Calculated properties

Sr2CuB2O6 (space group #12), at T = 300 K
functional: DFT-r2SCAN
median speed of heat-carrying phonons along the lowest-κ direction: 1.6 km s⁻¹
median lifetime of the phonons responsible for heat conduction along the hardest heat-flow direction: 3.3 ps

VPt (space group P4/mmm), at 600 K
functional: DFT-r2SCAN
v_median of heat carriers along the axis of largest κ: 2.2 km s⁻¹
median τ of heat-carrying phonons along the κ_max direction: 4.9 ps

TeSe (space group #1), at T = 300 K
functional: r²SCAN+rVV10
median speed of heat-carrying phonons along the lowest-κ direction: 0.92 km s⁻¹
median lifetime of the phonons responsible for heat conduction along the hardest heat-flow direction: 10 ps

Cu3Sr2O4Br2 (space group #139), at T = 300 K
functional: DFT-r2SCAN
v_median of heat carriers along the axis of largest κ: 1.9 km s⁻¹
median τ of heat-carrying phonons along the κ_max direction: 4.7 ps

alpha-LaB3O6, at T = 300 K
functional: DFT-r2SCAN
median speed of heat-carrying phonons along the lowest-κ direction: 2.5 km s⁻¹
median lifetime of the phonons responsible for heat conduction along the hardest heat-flow direction: 6.3 ps

BeLiN (space group #14), at T = 600 K
functional: DFT-r2SCAN
median speed of heat-carrying phonons along the lowest-κ direction: 3.1 km s⁻¹
median lifetime of the phonons responsible for heat conduction along the hardest heat-flow direction: 1.8 ps

InLa3S6 (space group #18), at T = 300 K
functional: DFT-r2SCAN
v_median of heat carriers along the axis of largest κ: 1.5 km s⁻¹
median τ of heat-carrying phonons along the κ_max direction: 5.7 ps

GeAsSe (space group #12), at T = 600 K
functional: r²SCAN+rVV10
median speed of heat-carrying phonons along the lowest-κ direction: 1.1 km s⁻¹
median lifetime of the phonons responsible for heat conduction along the hardest heat-flow direction: 12 ps

TaCuRb2Se4 (space group #70), at T = 300 K
functional: r²SCAN+rVV10
median speed of heat-carrying phonons along the lowest-κ direction: 0.90 km s⁻¹
median lifetime of the phonons responsible for heat conduction along the hardest heat-flow direction: 19 ps

GaSiS3 (space group #162), at T = 300 K
functional: r²SCAN+rVV10
v_median of heat carriers along the axis of largest κ: 3.1 km s⁻¹
median τ of heat-carrying phonons along the κ_max direction: 8.6 ps

GaGeSe (space group #166), at T = 600 K
functional: r²SCAN+rVV10
v_median of heat carriers along the axis of largest κ: 1.7 km s⁻¹
median τ of heat-carrying phonons along the κ_max direction: 19 ps

Mn2PS6 (space group #162), at T = 600 K
functional: r²SCAN+rVV10
median speed of heat-carrying phonons along the lowest-κ direction: 1.7 km s⁻¹
median lifetime of the phonons responsible for heat conduction along the hardest heat-flow direction: 23 ps

GdScBr6 (space group C2), at 300 K
functional: r²SCAN+rVV10
v_median of heat carriers along the axis of largest κ: 1.0 km s⁻¹
median τ of heat-carrying phonons along the κ_max direction: 9.2 ps

CdPbOCl2 (space group #14), at T = 300 K
functional: DFT-r2SCAN
median speed of heat-carrying phonons along the lowest-κ direction: 0.93 km s⁻¹
median lifetime of the phonons responsible for heat conduction along the hardest heat-flow direction: 16 ps

SrB2S4 (space group #14), at T = 600 K
functional: DFT-r2SCAN
median speed of heat-carrying phonons along the lowest-κ direction: 1.9 km s⁻¹
median lifetime of the phonons responsible for heat conduction along the hardest heat-flow direction: 7.1 ps

NiNaIO6 (space group #149), at T = 600 K
functional: DFT-r2SCAN
v_median of heat carriers along the axis of largest κ: 3.0 km s⁻¹
median τ of heat-carrying phonons along the κ_max direction: 4.9 ps

paramontroseite VO2, at T = 600 K
functional: r²SCAN+U
median speed of heat-carrying phonons along the lowest-κ direction: 2.7 km s⁻¹
median lifetime of the phonons responsible for heat conduction along the hardest heat-flow direction: 7.2 ps

AmKSe4 (space group #125), at T = 300 K
functional: r²SCAN+rVV10
v_median of heat carriers along the axis of largest κ: 1.4 km s⁻¹
median τ of heat-carrying phonons along the κ_max direction: 9.7 ps

TaAlO4 (space group #60), at T = 300 K
functional: DFT-r2SCAN
v_median of heat carriers along the axis of largest κ: 2.8 km s⁻¹
median τ of heat-carrying phonons along the κ_max direction: 13 ps

U2Cs2O7 (space group #12), at T = 300 K
functional: DFT-r2SCAN
median speed of heat-carrying phonons along the lowest-κ direction: 1.5 km s⁻¹
median lifetime of the phonons responsible for heat conduction along the hardest heat-flow direction: 2.6 ps

Ga2Te3 (space group #44), at T = 300 K
functional: r²SCAN+rVV10
v_median of heat carriers along the axis of largest κ: 1.4 km s⁻¹
median τ of heat-carrying phonons along the κ_max direction: 14 ps

Ca5Ge2P6 (space group #55), at T = 600 K
functional: DFT-r2SCAN
median speed of heat-carrying phonons along the lowest-κ direction: 2.2 km s⁻¹
median lifetime of the phonons responsible for heat conduction along the hardest heat-flow direction: 4.2 ps

AlPbIO6 (space group #149), at T = 300 K
functional: DFT-r2SCAN
median speed of heat-carrying phonons along the lowest-κ direction: 1.9 km s⁻¹
median lifetime of the phonons responsible for heat conduction along the hardest heat-flow direction: 13 ps

WYN3 (space group #11), at T = 600 K
functional: DFT-r2SCAN
v_median of heat carriers along the axis of largest κ: 2.5 km s⁻¹
median τ of heat-carrying phonons along the κ_max direction: 3.5 ps